First-principles data

| crystal | symmetry | system | theory | remark | average volume per atom [Å³ per atom] |
|---|---|---|---|---|---|
| zirconium platinum selenide ZrPt3Se8 | P2/m | -0.8% biaxial strain in the (001) plane | PBE+D3(BJ) | - | 21 |
| Mn-Co-Pt compound Mn3Co3Pt2 | P4mm | +1.2% uniaxial strain along [110] | DFT-PBE | not the ground state | 13 |
| gold oxide AuO2 | Cmcm | +1.6% uniaxial strain along [100] | PBE+D3(BJ) | - | 14 |
| ordered MoReS3.5Se0.5 | P3m1 | - | PBE+D3(BJ) | - | 17 |
| bismuth sulfide BiS3 | R3m | - | PBE+D4 | - | 24 |
| hafnium tantalum nitride HfTa2N3 | P2/m | - | PET-OMat-S (machine-learned potential) | - | 11 |
| C3Ge4Si7 | Imm2 | - | GFN1-xTB (tight binding) | - | 17 |
| B1 GaSb | - | - | DFT-PBEsol | - | 23 |
| sodium titanium molybdenum oxide Na2TiMoO6 | R3 | - | PET-OMAD-S (machine-learned potential) | - | 11 |
| tin tungsten oxide SnWO5 | Pmc21 | -2% uniaxial strain along [001] | DFT-PBEsol | - | 16 |
| O6Si2Ti | C2 | - | DFT-r2SCAN | - | 14 |
| ordered In0.75Ga0.25Te | P3m1 | - | PBE+D3(BJ) | - | 34 |